First-principles data

Crystal & Space group & System & Theory & Remark & Result \\
\hline
α-zirconium monosilicide & #62 & - & SCAN & - & DOS within ~0.4 eV of E$_F$ 0.291 states/eV per atom \\
Co6AlGa & P4/mmm & 1 + 1 superlattice & MACE-MPA-0 (machine-learned potential) & - & G$_{Hill}$ 65.27 GPa; Young's modulus E in the Hill approximation 173.9 GPa; Poisson's ratio (Hill) 0.332; polycrystalline longitudinal elastic wave velocity v$_l$ 5.662 km s⁻¹; transverse sound velocity v$_t$ of the polycrystalline aggregate 2.837 km s⁻¹; elastic-constant Debye temperature T$_D$ 419.4 K \\
CuCo$_2$Ti & #123 & - & r²SCAN & doubtful & c$_{13}$ 152.7 GPa; c$_{33}$ 237.6 GPa; c$_{44}$ 145.5 GPa; highest spin moment of any atom 0.902 μB; Poisson's ratio (Hill) 0.266; polycrystalline longitudinal elastic wave velocity v$_l$ 6.312 km s⁻¹ \\
BiAl2Rb2AsH2 & Pm & 1/1 superlattice & r²SCAN & doubtful & hole effective mass m$_h$* harmonically averaged over directions 0.258 m_0 \\